crystal  case  theory  remark  result
reaction NH* → H* + N* on Al/Co-terminated CoAl(110) precovered with 6.6 Al(CH3) per nm²  0.91 nm² surface supercell  rev-vdW-DF2  this method missed its lab check on clean surfaces' barriers; the barrier may be too high, as the path starts above the reactants' lowest state; the layer rearranges into a higher form than its reference, and a lower one may exist  ETS − E(separately adsorbed products) 1.50 eV; ΔΔE_TS (covered − clean, each vs. gas phase) 1.09 eV
bare GaAs(110)  C atom (bonded to 3 H and C; one of 2 alike) of intact adsorbed AlMe2(OiPr), coverage 0.74 per nm²  r2SCAN+rVV10  -  bond distance R(C–H) 1.09 Å; length of the C–C bond 1.51 Å; z − z(top heavy atom of the adsorbate-free surface) 2.9 Å
amorphous 5:1:6 indium-gallium-zinc oxide  In atom (neighbours O at 2.08, 2.12, 2.13, 2.15 and 2.17 Å; nearest metal Zn at 3.02 Å; 4.37 Å from the defect) at an O vacancy with one H 2.4 Å away (charge 0; as H on metal; the missing O was bonded to 2 In and 2 Zn; the metals nearest to the vacant site are In at 1.8 Å, In at 2.0 Å, In at 2.5 Å, Zn at 2.5 Å and Zn at 2.8 Å)  HSE06 on r2SCAN geometries  not checked against measurements; a learned potential made the glass; it may ionize in a larger cell; this method's Ga and In couplings were 30 to 70% too small in two measured radicals; the isotropic part lacks core polarization; this form is never the stable one in HSE06  isotropic part of the ¹¹⁵In hyperfine tensor 56.4 MHz; ¹¹⁵In hyperfine coupling tensor principal component (smallest in magnitude) 52.9 MHz; ¹¹⁵In A-tensor principal value (middle by absolute value) 53.2 MHz; ¹¹⁵In A-tensor principal value (largest by absolute value) 63.1 MHz
surface reaction CH3CH2I* → CH3CHI* + H* over Rh(111) at a Me-amd coverage of 2.5 per nm²  1.57 nm² cell, Me-amd: N,N'-dimethylacetamidinate  RPBE//rev-vdW-DF2  the barrier may be too high, as the path starts above the reactants' lowest state  ETS − E(separately adsorbed products) 0.33 eV
bilayer GaSe-structure Ga2SeTe in AbbA BccB stacking with Te faces meeting at the interface (Se-Ga-Ga-Te below, Te-Ga-Ga-Se above)  atomic planes listed from the bottom, A/B/C for anions and a/b/c for cations  HSE06 on r2SCAN+rVV10 geometries  not checked against measurements  electrostatic potential offset Δφ of the upper layer relative to the lower (averaged over atomic positions) -28.8 mV
α-cristobalite SiO2(101) with 4.9 single silanols per nm²  band of the Si-O stretch of OH bonded to Si (mixed with the bend of OH bonded to Si; motion of the slab's own bonds; 9 modes per cell) at the reacting site before the step O-H* + Hf(OiPr)4 → O-Hf(OiPr)3* + iPrOH, 1.6 nm² cell  rev-vdW-DF2  not checked against measurements  infrared intensity I⊥ (per cell, field perpendicular to the surface plane) 610 km/mol
Sb at the Mo(110)/TiN(001) coincidence interface  on the highest-compression Mo site, 1 solute per 0.84 nm², 12:10 surface-cell ratio, 26.2° in-plane rotation, TiN under -1.9% and -4.1% strain  r2SCAN  not checked against measurements; an idealized interface, with no sites tried inside the TiN  impurity segregation energy with respect to the substitutional position in bulk Mo (negative = attractive) -0.22 eV
β-Si3N4(0001) surface terminated with 6.0 NH2 and 6.0 NH per nm²  band of the rock of NH2 bonded to Si (one mode per cell) at the reacting site before the step N-HfCl2(NH2)* + NH3 → N-HfCl(NH2)2* + HCl (earlier: HfCl4 binds at N-H and loses Cl as HCl, then NH3 replaces the grafted group's Cl with NH2, releasing HCl), 1.5 nm² supercell  PBEsol  such values missed their lab check in r2SCAN+rVV10; less sure, as it couples to atoms that were held  harmonic wavenumber 891 cm-1